First-principles data

According to r2SCAN+rVV10//rev-vdW-DF2, the reaction AlH(CH3)2Cl* + NiCl* → Al(CH3)2Cl* + NiHCl* on Al/Ni-terminated NiAl(110) (remark: this method puts whole depositions too far uphill) has a reaction energy E_rxn, non-interacting separate adsorbates of -1.02 eV.
At the optB88-vdW//rev-vdW-DF2 level, dissociation of adsorbed Ru(cyclo[CCHCHCHCH])(CH3)(CO)2 into Ru(CH3)(CO)2* and cyclo[CCHCHCHCH]* on Ru(0001) (remark: this method puts whole depositions too far uphill) shows a reaction energy E_rxn, non-interacting separate adsorbates of 0.87 eV.
According to rev-vdW-DF2, BH2OC(CH3)(CHC(CH3)(O))* → acac* + BH2* on Cu(111) (acac: acetylacetonate) (remark: not checked against measurements) has a reaction energy E_rxn, non-interacting separate adsorbates of 0.83 eV.
At the optB88-vdW//rev-vdW-DF2 level, the conversion of adsorbed Ir(CH2CHCH2)2 and adsorbed oxygen into adsorbed Ir(CH2CHCH2)(CH2CCH2) and adsorbed OH on Ir(111) (remark: this method puts whole depositions too far uphill) shows a reaction energy E_rxn, non-interacting separate adsorbates of 0.02 eV.
According to optB88-vdW//rev-vdW-DF2, the reaction Mo((CH3)3CN)2(N(CH3)2)* → Mo((CH3)3CN)2* + N(CH3)2* on Mo(110) (remark: this method puts whole depositions too far uphill; a ligand is bound by another atom than usual) has a reaction energy E_rxn, non-interacting separate adsorbates of -0.78 eV.
At the rev-vdW-DF2//r2SCAN+rVV10 level, the reaction [C4H8O]H* + Ru(EtCp)2 → [C4H8O]Ru(EtCp)* + EtCpH (Ru(EtCp)2 = bis(ethylcyclopentadienyl)ruthenium) at a full inhibitor layer of butanal (bound by butanal + H* → C4H9O*; 3.0 per nm²) on hydroxylated m-ZrO2(-111) surface (4.5 bridging OH/nm²) (slab cell with a surface area of 1.33 nm²) (remark: not checked against measurements) shows a ΔE, separated reactants → adsorbed products of 1.19 eV.
According to optB88-vdW//rev-vdW-DF2, the step CpTiCl3 + AlH3 -> CpTiCl2 + AlH3Cl (all species adsorbed) on Al-terminated gamma-TiAl(110) (remark: this method puts whole depositions too far uphill; a bond is so stretched that an adsorbate may be little more than its pieces) has a reaction energy E_rxn, non-interacting separate adsorbates of -1.36 eV.
According to r2SCAN+rVV10//rev-vdW-DF2, Al–amidinate bond cleavage on Al/Co-terminated CoAl(110) (Al(iPr-amd)(C2H5)* → Al(C2H5)* + iPr-amd*) (iPr-amd: N,N'-diisopropylacetamidinate) (remark: this method puts whole depositions too far uphill; the slab's lower magnetic state isn't used) has a reaction energy E_rxn, non-interacting separate adsorbates of -0.27 eV.
According to rev-vdW-DF2, H atom transfer from adsorbed CH3C(CH3)NCH to the Si-terminated CoSi2(111) surface, leaving CH3C(CH2)NCH* (remark: not checked against measurements) has a reaction energy E_rxn, non-interacting separate adsorbates of 0.33 eV.
At the r2SCAN+rVV10 level, the etch step *PtF4 + *F → PtF5(g) (the Pt is an adatom, and takes F from the terrace) on Pt(111) with 3.7×10¹⁴ F/cm² on its terrace (A = 1.07 nm² per surface cell) (remark: not checked against measurements; other bonds change too) shows a reaction energy excluding product desorption of 0.03 eV.
According to r2SCAN+rVV10, the reaction HfCp(OMe)3 → C8H13HfO3* + H* (by C-H scission; HfCp(OMe)3 = (cyclopentadienyl)trimethoxohafnium) at a full inhibitor layer of acetylacetone (enol) (bound by Hacac → C5H7O2* + ½ H2; 2.7 per nm²), less one molecule per cell, on pristine W(110) (slab cell with a surface area of 1.48 nm²) (remark: not checked against measurements; other bonds change too) has a ΔE, separated reactants → adsorbed products of -3.45 eV.
At the ωB97M-V//r2SCAN+rVV10 level, the reaction [CHO2]* + Mo(CO)6 → [CHO2]Mo(CO)5* + CO at a full inhibitor layer of HCOOH (bound by HCOOH + NH2* → CHO2* + NH3; 4.3 per nm²) on amorphous Si3N4 with 4.3 NH2 and 4.3 NH per nm² (1.16 nm² cell) (remark: not checked against measurements; its edge-sharing tetrahedra may be unusually reactive; one patch of a glass that a learned potential made; the slab has a lower form) shows a ΔE, separated reactants → adsorbed products of 0.12 eV.
According to rev-vdW-DF2, the reaction HCl* + O* → OH* + Cl* on Si-terminated Mo5Si3(110) (remark: not checked against measurements) has a reaction energy E_rxn, non-interacting separate adsorbates of -1.19 eV.
At the HSE06-D3(BJ)//r2SCAN+rVV10 level, the reaction BCl3 → BCl2* + Cl* on amorphous SiO2 dried to 1.4 free OH per nm², with strained Si atoms exposed (slab cell with a surface area of 1.45 nm²) (remark: not checked against measurements; one patch of a glass that a learned potential made; the slab has a lower form) shows a ΔE, separated reactants → adsorbed products of -2.06 eV.
According to r2SCAN+rVV10//rev-vdW-DF2, the reaction SiCl2CH3* → CH3* + SiCl2* on Si-terminated PtSi(011) (axes b < a < c) (remark: not checked against measurements) has a reaction energy E_rxn, non-interacting separate adsorbates of -0.24 eV.
According to rev-vdW-DF2, AlH3I(ads) → AlH2I(ads) + H(ads) on Al3Sc(111) with mixed Al/Sc termination (remark: this method puts whole depositions too far uphill; a pose with a barely broken bond is lower) has a reaction energy E_rxn, non-interacting separate adsorbates of -0.76 eV.